Simulation summary

r²SCAN+rVV10 gives CdCl2 (Pnnm) a highest zone-centre vibrational wavenumber excluding the longitudinal-optical (LO) shift of 285 cm^-1, a strongest Raman mode frequency of 198 cm^-1, an absolute Raman efficiency of the dominant line at wavenumbers greater than 50 cm⁻¹ of 142.3 10⁻⁹ per cm and steradian, a total Raman efficiency S_tot for shifts above 50 cm⁻¹ without LO lines of 283.0 10⁻⁹ per cm and steradian and an integrated intensity of the strongest Raman peak relative to the total above 50 cm⁻¹ (LO modes excluded) of 50 %.
r²SCAN+rVV10 gives LiAlCl4 (I-4) a maximum thickness-mode coupling k_t² for longitudinal bulk acoustic waves of 2.2 %, a d33,max of 9.5 pC/N, a largest e33 over all crystal orientations of 0.13 C m⁻², a maximum effective transverse piezoelectric coefficient e31,f of 0.13 C m⁻², a piezoelectric voltage coefficient g33 along the direction of its maximum of 265.0 mV m/N and a max. harvester FoM e31,f²/ε of 0.5 GPa.
r2SCAN gives Mg(SCN)2 (P21/c) a magnetic moment per atom of 0.00 μB per atom.
PBEsol predicts that Co3SiP5 (Pmn21) has a formation energy from the elements of -0.60 eV/atom.